We ran HSE on La3Sn (Pm-3m) and found that its calculated E_g is 0.0 eV. We ran HSE on SrPb2Br5Cl (Cm) and found that its calculated E_g is 4.3 eV.